First-principles data

HSE06-D3(BJ)//r2SCAN+rVV10 with a CCSD(T) cluster correction predicts that the reaction H* + H* → H2(g) (recombinative desorption) at the two atoms of one dimer (Si-H and Si-H) on H-covered Si(001)-2×1 (2.36 nm² surface cell) (remark: not checked against measurements) has a reaction energy ΔEr to the isolated products of 2.19 eV, a ΔE(ads. products), pre-desorption reaction energy of 2.15 eV and a desorption energy of the gaseous product of 0.04 eV. ωB97X-D3(BJ) predicts that gaseous SeCl4⁺ (doublet, in loosely held pieces, cation of: selenium tetrachloride) has a vibrational zero-point energy of 0.133 eV, a lowest vibrational frequency in the harmonic approximation of 48 cm-1 and a largest harmonic wavenumber of 472 cm-1. DFT (r2SCAN) gives Lu-substituted wurtzite AlN (16.7% cation-site substitution) ((0001) film, biaxial strain ε = -1%, one quasi-random cation arrangement in an Al40Lu8N48 cell) (remark: not checked against measurements) an open-circuit longitudinal sound velocity along the c axis of 8.34 km s⁻¹. a collision-limit estimate on r2SCAN-D4//PBE0-D3(BJ) with Lindemann falloff gives the gas-phase reaction cyclo[C(CH2)CHCHCHCH] → cyclo[C(CH2)CHCCHCH] + H (remark: not checked against measurements) a log10(k_max / s⁻¹) at 300 °C in 100 Pa N2, with k_max an upper bound on the rate constant of -25.1. r2SCAN+rVV10 predicts that individual Nb atom on a free-standing graphene membrane with one C vacancy, its 3 undercoordinated neighbours replaced by N (remark: this method missed its lab check; the saddle is unconfirmed) has an ETS − E_free atom for penetration through the sheet of -3.35 eV, an energy relative to bulk Nb at the transition state for passing through of 3.42 eV and an energy change from an adatom on the pristine sheet to the transition state for crossing the sheet of -2.10 eV. transition-state theory on r2SCAN+rVV10 gives the reaction [C4H12NSi]* + Mo(MeCp)(CO)2(NO) → [C4H12NSi]Mo(MeCp)(CO)(NO)* + CO (Mo(MeCp)(CO)2(NO) = dicarbonyl(methylcyclopentadienyl)(nitrosyl)molybdenum) at a full inhibitor layer of bis(dimethylamino)dimethylsilane (bound by SiMe2(NMe2)2 + H* → SiC4H12N* + C2H7N; 1.8 per nm²), less one molecule per cell, on amorphous Al2O3 with 7.2 OH per nm² (1.11 nm² cell, gas at 10 Pa) (remark: not checked against measurements; an unconfirmed saddle; one patch of a glass that a learned potential made; the slab has a lower form; with estimated vibrations) a lg(r_net / s⁻¹) per site, competing pathways excluded, T = 150 °C of -15.7, a lg(r_net / s⁻¹) per site, competing pathways excluded, T = 250 °C of -13.1 and a lg(r_net / s⁻¹) per site, competing pathways excluded, T = 350 °C of -11.4. PBE0-D3(BJ) on r2SCAN+rVV10 geometries gives the reaction Y-O + H2O → Y-OH + H-O of one molecule with one Y-O bond in Y2Si2O7 (amorphous) (one site picked for a low TS, d(Y–O) = 2.32 Å, CN(attacked Y) = 8 O, CN(leaving O) = 1 Si + 2 Y, angles to the bond at O = 100°, 163°) (remark: a learned potential made the glass) a theoretical Γ-point band gap of the cell before the molecule is introduced of 6.71 eV and a theoretical zone-centre energy gap of the cell before the neighbouring molecule reacts of 6.77 eV. LAK + Boltzmann transport with a constant mean free path gives C15 NaPt2 [Fd-3m] (r2SCAN structure) (remark: the same calculation in r2SCAN missed its lab check) an effective carrier density derived from the magnitude of the averaged Hall coefficient at 295 K of 3.48 ×10²² cm⁻³ and a Hall-effect mobility at 295 K per nm of carrier mean free path of 1.37 cm²/Vs. r2SCAN+rVV10 with PBEsol's Born charges and ε∞ predicts that Ti-site-substituted SrTiO3 in the perovskite structure (1 Hf per 4 f.u.) (+3% biaxially strained (001) layer, P2 symmetry, pseudocubic setting with a ≤ b, single domain, fixed cell at 0 K) (remark: this method missed its lab check; a very soft mode makes the permittivity uncertain normal to the film; for one orientation of the dopants; the cell is polar, so this may be a frozen ferroelectric's response; omits the quantum motion that keeps real SrTiO3 non-polar) has an average static permittivity ⟨εs⟩ of 88.5, a total (electronic + ionic) out-of-plane dielectric constant of 164, a static relative permittivity along the a axis of 50.6, a static relative permittivity along the b axis of 50.6 and a total (ionic + electronic) dielectric constant in the c direction of 164. optB88-vdW//rev-vdW-DF2 predicts that the reaction Pt(cyclo[CCHCHCHCH])* → Pt* + cyclo[CCHCHCHCH]* on Si-terminated PtSi(011) (axes b < a < c) (remark: this method puts whole depositions too far uphill) has an energy of reaction with all species adsorbed separately of 0.48 eV. LAK predicts that Au3Rb2Tl [Pmma] (r2SCAN-optimized geometry with lattice parameters a < b < c) has an areal ballistic conductance for transport normal to the (111) plane of 0.0735 ×10¹⁵ S/m². PBEsol at r2SCAN's lattice gives B on Si's site next to Ga on Si's site in α-quartz SiO2 [P3221] (charge -1, C1 symmetry) an average distance between the defect B atom and 3 neighboring O atoms of 1.459 Å.